Simulation summary

| Crystal | Case | Functional | Remark | Result |
|---|---|---|---|---|
| vacuum-separated ZrO2 (010) slab containing 5 cation layers and constructed from the monoclinic structure (space group P21/c) | bare | r2SCAN+rVV10 | not checked against measurements; it may have no barrier to the lower form; only metastable | average cation Bader charge in cation layer 1 (counted from the surface with the higher vacuum level) 2.62 e; average cation Bader charge in cation layer 2 (counted from the surface with the higher vacuum level) 2.66 e; average cation Bader charge in cation layer 3 (counted from the surface with the higher vacuum level) 2.67 e; average cation Bader charge in cation layer 4 (counted from the surface with the higher vacuum level) 2.67 e; average cation Bader charge in cation layer 5 (counted from the surface with the higher vacuum level) 2.58 e |
| slab model of the orthorhombic Pca21 Hf0.5Zr0.5O2 (001) surface (free-standing, 6 cation layers) | polar axis c, Hf and Zr in alternate planes, bare, faces named by its polarization as cut | r2SCAN+rVV10 | not checked against measurements; the film left that phase as it relaxed, and what it became depends on the search | ⟨q_Bader⟩ of cations in cation layer 1 (numbered from the surface that P points to) 2.59 e; ⟨q_Bader⟩ of cations in cation layer 2 (numbered from the surface that P points to) 2.64 e; ⟨q_Bader⟩ of cations in cation layer 3 (numbered from the surface that P points to) 2.66 e; ⟨q_Bader⟩ of cations in cation layer 4 (numbered from the surface that P points to) 2.66 e; ⟨q_Bader⟩ of cations in cation layer 5 (numbered from the surface that P points to) 2.66 e; ⟨q_Bader⟩ of cations in cation layer 6 (numbered from the surface that P points to) 2.60 e |
| slab model of the orthorhombic Pca21 HfO2 (111) surface (free-standing, 4 cation layers) | polar axis c, with 1 × (F⁻ added on the positive face and O replaced by F on the negative face) per 45 Å² cell | r2SCAN+rVV10 | not checked against measurements | ⟨q_Bader⟩ of cations in cation layer 1 (numbered from the surface that P points to) 2.65 e; ⟨q_Bader⟩ of cations in cation layer 2 (numbered from the surface that P points to) 2.66 e; ⟨q_Bader⟩ of cations in cation layer 3 (numbered from the surface that P points to) 2.67 e; ⟨q_Bader⟩ of cations in cation layer 4 (numbered from the surface that P points to) 2.65 e |